Formula, Space group, Case, Theory, Remark, Result
Ti2GeC MAX phase, P63/mmc, r²SCAN geometry, r²SCAN + spin-orbit coupling + Boltzmann transport with a constant mean free path, the same calculation in r2SCAN missed its lab check; a component's sign depends on the scattering that is assumed, "low-field Hall coefficient R0 for H ∥ a at T = 295 K -1.58 ×10⁻¹⁰ m³/C; weak-field ordinary Hall constant at 295 K for a c-axis field (positive if hole-like) -2.04 ×10⁻¹⁰ m³/C; ordinary Hall coefficient R0 in the weak-field limit at 295 K, averaged over directions (negative for electron-like carriers) -1.73 ×10⁻¹⁰ m³/C"
gaseous PhSH, -, name: benzenethiol, B2GP-PLYP-D3(BJ)//ωB97X-D3(BJ), -, first vertical ionization energy 8.32 eV; AIE 8.22 eV
diamond cubic Si, Fd-3m, "S_i defect, most stable configuration on the diffusion path", DFT (PBEsol), the same calculation in r2SCAN missed its lab check, minimum principal component of the elastic dipole tensor for q = 0 (positive = expansive) 3.0 eV; median of the three elastic dipole tensor eigenvalues for the defect with charge 0 (positive when the crystal tends to expand) 4.8 eV; maximum eigenvalue of the elastic dipole tensor Pij for q = 0 (positive = expansive) 21.2 eV
Sn in place of one Ru atom 3.9 Å below the stepped Ru(10-15) surface, -, -, RPBE on rescaled rev-vdW-DF2 geometries, the same calculation in rev-vdW-DF2 missed its lab check on pure metals, substitutional defect formation energy with chemical potentials from solid α-Sn and solid Ru 0.70 eV
amorphous SiO2 with 4.1 OH/nm², -, "HfCl4 adsorbed on a full inhibitor layer of pivalic acid (bound by tBuCOOH + OH* → C5H9O2* + H2O; 2.8 per nm²), 1.45 nm² of surface per supercell", transition-state theory on rev-vdW-DF2//r²SCAN+rVV10, not checked against measurements; one patch of a glass that a learned potential made; the slab has a lower form; with estimated vibrations, Arrhenius activation energy of molecular desorption at 250 °C 0.79 eV; log10 of the rate constant for non-dissociative desorption in s⁻¹ at 150 °C 8.5; log10 of the rate constant for non-dissociative desorption in s⁻¹ at 250 °C 10.3; log10 of the rate constant for non-dissociative desorption in s⁻¹ at 350 °C 11.5
cubic InP, F-43m, "O_P defect, neutral charge state with 1 unpaired electron", DFT (PBEsol), -, shortest O–In distance around O (×4) 2.31 Å; radial force constant kr between O and each of its 4 nearest In neighbours 2.4 eV/Å²
"AlMe2Cl adsorbed on hydroxylated α-Al2O3(0001), with 5.1 terminal OH and 5.1 bridging OH per nm²", -, "adsorbed without dissociation, 0.73/nm²", RPBE-D3//r²SCAN+rVV10, not checked against measurements, adsorption energy with respect to 1/2 (AlMe2Cl)2(g) -0.99 eV
freestanding (001)-oriented tetragonal Hf0.5Zr0.5O2 (P42/nmc) thin film with a thickness of 6 cation layers, -, "orientation given in the axes of a 3.6 × 3.6 × 5.2 Å cell, Hf planes alternating with Zr planes, 1 HF per surface, in-plane cell area 26 Å²", r²SCAN on r²SCAN+rVV10 geometries, not checked against measurements, ΔE_bulk of the parent phase relative to the m-phase (P21/c) 113.7 meV per cation
gas-phase ZnCl2 fragmenting into ZnCl and atomic chlorine, -, -, ωB97M-V//ωB97X-D3(BJ), not checked against measurements, D_0 4.41 eV
an O vacancy with added N near the interface of amorphous Al2O3 on amorphous InGa3Zn2O8, -, 0.7 Å into the amorphous Al2O3 from interface 1, hybrid DFT (HSE06), one site in one model; includes a wider rearrangement of the stack; not checked against measurements, "binding energy Eb referenced to an isolated N atom, positive for a bound state, with the defect charge unchanged at +1 4.75 eV"
amorphous oxide with a metal composition of In:Ga:Zn = 1:1:2, -, "O atom (neighbours Ga at 1.89 Å (which has 4 O), Zn at 1.98 Å (4 O), In at 2.03 Å (4 O)), non-defective cell, melt-quench realization 4", r²SCAN ΔSCF, not checked against measurements; a learned potential made the glass, O 1s core-level binding energy shift relative to the O average in the defect-free film 0.26 eV
hcp Co, P63/mmc, "v_Co–Mg_Co pair, most stable configuration on the diffusion path", RPBE, a rival form or path lies close; this method missed its lab check, trace of the relaxation volume tensor 2.4 Å^3
electron-induced dipolar dissociation of gaseous HfF3 into F⁻ and HfF2⁺, -, -, PBE0-D3(BJ)//ωB97X-D3(BJ), not checked against measurements, thermochemical threshold Eth(0 K) 11.05 eV
(0001) LaF3, -, "reaction La* + 3 F* + 3 CH3OH(g) → La vacancy + La(OCH3)3(g) + 3 HF(g) at a top La atom (originally bonded to 9 F), periodic surface cell, 1.33 nm² in area", HSE06-D3(BJ)//r²SCAN+rVV10, r2SCAN+rVV10 missed its lab check on which materials etch, overall energy of reaction per atom etched 7.73 eV
gaseous Si(NH2)(NMe2)2⁻, -, "singlet, anion of: amidobis(dimethylamido)silicon", ωB97X-D3(BJ), -, Hirshfeld charge q(Si) -0.03 e; Hirshfeld charge on the NH2 ligand -0.24 e; sum of Hirshfeld atomic charges within each NMe2 ligand -0.37 e
amorphous InGaZnO4 (cooled at 3 K/ps), -, "O atom (bonded to 1 In, 1 Ga and 1 Zn; to 2 In, 1 Ga and 1 Zn without the defect; 3.70 Å from the defect) at interstitial H (charge -1; as a hydroxyl; nearest metals Ga at 2.4 Å, In at 2.6 Å, Ga at 2.7 Å, Ga at 2.9 Å and Zn at 3.1 Å)", DFT (r2SCAN), "not checked against measurements; a learned potential made the glass; metals trap two of the electrons, and in HSE06 such forms are almost never as stable as charge +1; without the cell's charged background, about 0.2 eV higher per unit of positive charge; with the core hole its sign may differ", initial-state O 1s core-level shift (CLS) from the mean O binding energy in the defect-free film 0.14 eV; change in the atom's initial-state O 1s binding energy on introducing the defect -0.24 eV
O interstitial in amorphous Ga-Zn-O (Ga:Zn = 1:5), -, "Fermi energy at EC, chemical potential set by ½O2", hybrid DFT (HSE06), "a learned potential made the glass; not checked against measurements, and a related check on crystals missed", "std. dev. of formation energy over sites, q = 0 0.14 eV; std. dev. of formation energy over sites, q = -2 0.20 eV"
monoclinic HfO2, P21/c, "Co_i defect, charge +3, spin 1, about Ci symmetry, nucleus: Hf with 7 O at 2.03 to 2.24 Å, 3.0 Å from the atom with the most spin, mean of 2 alike", PBEsol on HSE06 geometries, hardly checked against measurements for such a metal; another electronic state than HSE06's; the isotropic part lacks core polarization, isotropic hyperfine coupling constant of ¹⁷⁷Hf 8.20 MHz; axial part (A∥ − A_iso)/2 of the ¹⁷⁷Hf hyperfine tensor 1.02 MHz
2H-MoS2 (P63/mmc) doped on the Mo site to V/(V + Mo) = 12.5% (2.3×10²¹ cm⁻³), -, "layered bulk, neutral dopants in a periodic supercell, undoped r2SCAN+rVV10 lattice parameters, without SOC", HSE06 on r²SCAN+rVV10 geometries, this method missed its lab check, Drude effective mass for an equal density of holes in the rigid bands of the undoped host 0.880 m_0; unscreened plasma energy of the undoped host in the rigid-band approximation at the same hole concentration 1.90 eV
gaseous WOBr2, -, -, PBE0-D3(BJ), a ground state's spin is unsure, energy of the broken-symmetry singlet relative to the triplet 17.2 kJ/mol
gas-phase MoClBr3 fragmenting into MoClBr2 and atomic bromine, -, -, PBE0-D3(BJ)//ωB97X-D3(BJ), not checked against measurements, D_0 2.88 eV
aqueous [Ba(H2PO4)(H2O)8]⁺, -, "tricapped trigonal prismatic, singlet, ligand bound by 1 phosphoryl O, protonated at phosphoryl O ×2; ligand, in any protonation state: phosphate", B3LYP-D4/C-PCM with no outer waters, -, highest harmonic vibrational frequency 3847 1/cm
isolated Pd⁰–Pb⁰ atom pair, -, for the lowest-energy unrestricted determinant found, scalar-relativistic r²SCAN, -, ⟨S²⟩ at 0.9 Å 2.01; ⟨S²⟩ at 1 Å 2.01; ⟨S²⟩ at 1.1 Å 2.01; ⟨S²⟩ at 1.2 Å 2.01; ⟨S²⟩ at 1.3 Å 2.07; ⟨S²⟩ at 1.4 Å 2.07
B-decorated bcc Mo Σ11(113)[1-10] symmetric tilt GB, -, "interstitial solute, areal density 1.01 nm⁻²", PBEsol + Landauer transport, the same calculation in r2SCAN missed its lab check on pure metals' clean boundaries; may not be converged; the boundary changed form in its last relaxation, increase in resistance-area product over the clean boundary -0.020 fΩ m²; RA product 0.796 fΩ m²; average electron reflection coefficient 50.1 %; Landauer–Büttiker conductance per unit area 0.6291 ×10¹⁵ S/m²